DFT results

transition-state theory on rev-vdW-DF2//r2SCAN+rVV10 run on bare W(110), reaction Mo(cht)(CO)3 → C10H7MoO3* + H* (by C-H scission; Mo(cht)(CO)3 = tricarbonyl(cycloheptatriene)molybdenum) at a full inhibitor layer of butanethiol (bound by BuSH → C4H9S* + ½ H2; 6.1 per nm²), 1.48 nm² cell, gas at 10 Pa (remark: not checked against measurements; from a constrained structure, not a true saddle; the inhibitors move aside, over an unknown barrier; with estimated vibrations) finished: decadic logarithm of the reaction probability per incident molecule at 250 °C = -76.3
transition-state theory on optB88-vdW//r2SCAN+rVV10 run on (101) surface of α-cristobalite SiO₂ with 4.9 single Si-OH groups per nm², reaction Ru(tmm)(CO)3 → Ru(tmm)(CO)2* + CO (Ru(tmm)(CO)3 = tricarbonyl(trimethylenemethane)ruthenium), surface cell area 1.63 nm², p = 10 Pa (remark: r2SCAN+rVV10 missed its lab check on sticking probabilities; a lower path may exist) finished: Ea(from adsorbed state, 250 °C) in the Arrhenius rate law = 1.58 eV, log10 of the rate constant from the adsorbed state in s⁻¹ at 250 °C = -2.4, log10 of the rate constant of the reverse reaction in s⁻¹ at 250 °C = 10.5, decadic logarithm of the reaction probability per incident molecule at 250 °C = -13.4